With HSE06 ΔSCF on r2SCAN+rVV10 geometries, we obtain for a surface Hf atom (bonded to 5 O, and to 2 Cl of the adsorbate; 0.8 Å below the adsorbate-free surface's top heavy atom) beside intact adsorbed TaCl5 on clean m-HfO₂(001) (θ = 0.95 nm⁻²) (remark: its lab check passed, but had no case like this; the surface is metastable, as it has a lower form; at best metastable, as a reacted form is lower; less sure for a transition metal in a compound) a core-level Hf 4f7/2 binding-energy shift (relative to the substrate's own line) of 0.22 eV. Calculations on a Hf atom (bonded to 4 Cl, and to N and O of the surface) of intact adsorbed HfCl4 on NH₂-terminated α-cristobalite SiO₂(101) (4.9 NH₂/nm²) (θ = 0.61 nm⁻²) with PBEsol ΔSCF on r2SCAN+rVV10 geometries (remark: not checked against measurements; one of several forms of this termination; the surface is metastable, as it has a lower form; less sure for a transition metal in a compound) yield a core-level Hf 4f7/2 binding-energy shift (relative to Hf bonded to 4 Cl in gaseous HfCl4) of -2.48 eV.